gaseous CF3CN (name: trifluoroacetonitrile) was studied in binary-encounter-Bethe (BEB) theory on G0W0 levels//ωB97X-D3(BJ) (remark: not checked against measurements), where its total electron impact ionisation cross-section at 200 eV equals 6.93 Å², its total electron impact ionisation cross-section at 500 eV equals 4.54 Å² and its total electron impact ionisation cross-section at 1000 eV equals 2.88 Å².